As measured, KCN (Fm-3m) has a density of 1.553 g/cm³. Within r2SCAN, KCN in P63mc is found to have a ρ of 1.17 g/cm³, a formation energy with respect to competing phases of 196 meV atom⁻¹ and a cohesive energy E_c of 4.72 eV/atom.